{"compound": "ordered Hf₀.₅Zr₀.₅O₂", "space_group": "Pc, No. 7", "system": "Cu interstitial migration, an ordered alloy, path: the lowest for long-range travel along one line, charge +1", "method": "PBEsol", "remark": "a rival form or path lies close; not checked against measurements", "volume of migration, defined as +∂Em/∂p [Å3]": 2.5, "strain derivative of the migration barrier for biaxial strain in the (001) plane (tensile positive) [meV/%]": -69, "strain sensitivity of the diffusion (migration) barrier, ∂Em/∂ε, uniaxial stress along [100], tension positive [meV/%]": -57}
{"compound": "4H-SiC", "system": "Al interstitial migration, path: the lowest for long-range travel within one plane, charge +1", "method": "r²SCAN", "remark": "a rival form or path lies close; not checked against measurements", "volume of migration, defined as +∂Em/∂p [Å3]": 0.9, "strain derivative of the migration barrier for biaxial strain in the (001) plane (tensile positive) [meV/%]": -154, "minimum strain derivative of the migration barrier over orientations, uniaxial stress along [100] (tensile strain positive) [meV/%]": -158, "largest (most positive) strain coefficient of the migration energy among orientations, under uniaxial tension along [100] [meV/%]": 69}
{"compound": "cubic BN", "system": "Zn interstitial migration, path: the lowest for long-range travel, charge +2", "method": "PBEsol", "remark": "a rival form or path lies close; not checked against measurements", "volume of migration, defined as +∂Em/∂p [Å3]": 1.6, "strain derivative of the migration barrier for biaxial strain in the (001) plane (tensile positive), minimum over orientations [meV/%]": -85, "maximum ∂Em/∂ε_biax over orientations, (001) plane, tensile strain positive [meV/%]": -45, "minimum strain derivative of the migration barrier over orientations, uniaxial stress along [110] (tensile strain positive) [meV/%]": -165, "largest (most positive) strain coefficient of the migration energy among orientations, under uniaxial tension along [110] [meV/%]": 79}
{"compound": "diamond-cubic Ge", "space_group": "Fd3̄m, No. 227", "system": "As interstitial migration, path: the lowest for long-range travel, charge 0", "method": "r²SCAN", "remark": "a rival form or path lies close; this method missed its lab check", "volume of migration, defined as +∂Em/∂p [Å3]": 1.5, "strain derivative of the migration barrier for biaxial strain in the (001) plane (tensile positive), minimum over orientations [meV/%]": -79, "maximum ∂Em/∂ε_biax over orientations, (001) plane, tensile strain positive [meV/%]": 133, "minimum strain derivative of the migration barrier over orientations, uniaxial stress along [110] (tensile strain positive) [meV/%]": -46, "largest (most positive) strain coefficient of the migration energy among orientations, under uniaxial tension along [110] [meV/%]": 85}